{"compound": "TbZnSn", "space_group": "P63/mmc", "method": "DFT (r2SCAN)", "resistivity times mean free path along worst axis [×10⁻¹⁶ Ω m²]": 91.1}
{"compound": "orthorhombic CaPd6Sc5", "space_group": "Cmmm", "method": "DFT (r2SCAN)", "resistivity times mean free path along worst axis [×10⁻¹⁶ Ω m²]": 11.7}